Formula; Symmetry; System; Theory; N(E) within ~0.2 eV of EF [states/eV per atom]
GeSiCSn; R3m, #160; (11-20) face, 5.7 Å thin film; GGA-PBEsol; 0.487